Computed values

## Ba2H6CoO6 [P2_1/c, No. 14], +3.6% biaxial strain in the (010) plane
SevenNet-l3i5 (machine-learned potential) results
elastic strain energy: 4.313 meV per atom
average in-plane normal stress (+ tensile, − compressive): 1.581 GPa

## Ni20B6Sn3 [Fm-3m, No. 225]
PBE results
maximum local spin moment: 0.000 μB